Computed values

Crystal & Space group & Case & Theory & Result \\
\hline
tetragonal mercury gallium aluminum telluride HgGaAlTe4 & I-4 & indium at the mercury position, 1 in every 5 substituted & HSE06 & calculated widest gap in the density of states around E_F 1.589 eV; calculated gap between the highest occupied and lowest unoccupied levels 0.000 eV \\
RhPtGe & F-43m & Pd substituting for Rh, 1 in 8 & SevenNet-l3i5 (machine-learned potential) & substitutional energy 0.0 eV \\